DFT results

r2SCAN+U gives cesium uranium chloride (Cs4UCl7) (C2/m) a volume per atom of 40 Å3/atom.